DFT results

Compound & Symmetry & Case & Method & Result \\
\hline
Ga2Se3 & Pnma & on the lattice of Sb2Se3 & rev-vdW-DF2 & median of the energy distribution of optical transitions 3.581 eV \\
RbCuC2 & P4/mmm & - & r²SCAN & median of the energy distribution of optical transitions 4.402 eV \\
B3N2P & Fmm2, #42 & - & rev-vdW-DF2 & median of the energy distribution of optical transitions 4.238 eV \\
In2Hf2O7 & C2/m, #12 & - & r²SCAN & median of the energy distribution of optical transitions 9.116 eV \\
Sr2LaTaO6 & R-3, #148 & - & r²SCAN & median of the energy distribution of optical transitions 8.614 eV \\
Sr2TeSe2 & I4/mmm, #139 & - & HSE06+BSE & median of the energy distribution of optical transitions 4.344 eV \\
Rb2SnH5F & I4mm, #107 & +0.75% uniaxial strain along [100] & HSE06+BSE & median of the energy distribution of optical transitions 6.273 eV \\
Ca2BiSbO6 & R-3, #148 & - & MS2 & median of the energy distribution of optical transitions 6.806 eV \\
Li2AgF3 & P-3m1, #164 & at 6 GPa & LDA & median of the energy distribution of optical transitions 7.786 eV \\
KGaC2O6 & R-3, #148 & - & r²SCAN & median of the energy distribution of optical transitions 12.75 eV \\
K2PdH3Cl & Amm2, #38 & - & HSE06+BSE & median of the energy distribution of optical transitions 6.380 eV \\
ordered Hg0.75Cd0.25S & P-43m, #215 & on the lattice of Pb3CdS4 & TASK & median of the energy distribution of optical transitions 2.782 eV \\
Rb3IrH6 & Fm-3m, #225 & at 3 GPa & HSE06+BSE & median of the energy distribution of optical transitions 7.326 eV \\
wurtzstannite Cu2ZnSnS4 & - & at 8 GPa & GGA-PBEsol & median of the energy distribution of optical transitions 4.420 eV \\
BaAgPO4 & P-42c, #112 & - & HSE & median of the energy distribution of optical transitions 12.75 eV; E − E(I-4 ordering) 44.60 meV/atom \\
SrAl2O4 & P21, #4 & -1.5% biaxial strain in the (010) plane & r²SCAN & median of the energy distribution of optical transitions 11.90 eV; E(ε) − E(0) 3.396 meV/atom; average in-plane normal stress (+ tensile, − compressive) -2.438 GPa \\
CdHg3Zn3Se7 & R3m, #160 & - & r²SCAN & median of the energy distribution of optical transitions 4.124 eV \\
Sr3MoO6 & C2/m & - & mBJ & median of the energy distribution of optical transitions 8.521 eV \\
double perovskite Sr2AlTaO6 & - & +2% uniaxial strain along [110], other dimensions held & TASK & median of the energy distribution of optical transitions 11.03 eV \\
SiS2 & P-3m1 & on the lattice of SiSe2 & r²SCAN+D3(BJ) & median of the energy distribution of optical transitions 6.435 eV \\
Zn8SeTe7 & Pmm2 & +2.4% shear strain between [100] and [001] & BEEF-vdW & median of the energy distribution of optical transitions 4.458 eV \\
MgCdAgInS4 & Cm & +5.4% shear strain between [001] and [010] & TPSS & median of the energy distribution of optical transitions 5.458 eV; E(ε) − E(0) 3.456 meV/atom; shearing stress 0.819 GPa \\
HfTeF2 & Pmmn & - & SCAN+rVV10 & median of the energy distribution of optical transitions 4.181 eV \\
Na2CdBr4 & Cmmm, #65 & -2.25% uniaxial strain along [001], other dimensions held & GGA-PBEsol & median of the energy distribution of optical transitions 7.830 eV; E(ε) − E(0) 2.213 meV/atom; applied uniaxial stress (σ > 0 for tension) -0.912 GPa \\
SiSe2 & Ibam, #72 & at 6 GPa & TASK & median of the energy distribution of optical transitions 7.295 eV \\
PbHfO3 & R3c, #161 & - & HSE & median of the energy distribution of optical transitions 7.585 eV \\
CHN & I4mm, #107 & at 2 GPa & r²SCAN+D3(BJ) & median of the energy distribution of optical transitions 9.281 eV \\
ZrSnSi2O8 & I-4 & +1.5% biaxial strain in the (001) plane & GGA-PBEsol & median of the energy distribution of optical transitions 8.995 eV; E(ε) − E(0) 5.792 meV/atom; average in-plane normal stress (+ tensile, − compressive) 6.493 GPa \\
In3Al2As5 & R3m & - & GGA-PBEsol & median of the energy distribution of optical transitions 3.616 eV \\
columbite-type SnO2 & - & +2.4% uniaxial strain along [001] & TASK & median of the energy distribution of optical transitions 11.14 eV \\
calcite-type GaBO3 & R-3c, #167 & on the lattice of IrBO3 & MGGAC & median of the energy distribution of optical transitions 11.93 eV \\
MgCdTe2 & Amm2 & - & SOGGA & median of the energy distribution of optical transitions 4.409 eV \\